Formula	Case	Functional	Remark	Stable charge across the gap of Si [e]
Si DB (back bonds: 2 Si, 1 O) + Cl near the HfSiO4/Si(001) interface	0.7 Å below the upper HfSiO4/Si(001) interface (interface 1), in the Si	r2SCAN	one site in one model; shallow levels aren't counted; a lower structure may be missing	0.00
an O vacancy near the interface of SiO2 on Si(001)	1.1 Å into the amorphous SiO2 from interface 1	HISS	one site in one model; shallow levels aren't counted	0.00